First-principles data

## wurtzite AlN (space group P63mc), Si on Al's site next to Zr on Al's site, charge 0, spin 1, about C1 symmetry, nucleus: Al with 4 N at 1.84 to 1.90 Å, 3.22 Å from the atom with the most spin
HSE06 results
remark: the isotropic part lacks core polarization
smallest-magnitude principal value of the ²⁷Al hyperfine tensor: 10.1 MHz
aluminum-27 A-tensor principal value ranked second by magnitude: 10.9 MHz
principal ²⁷Al hyperfine coupling of largest magnitude: 12.8 MHz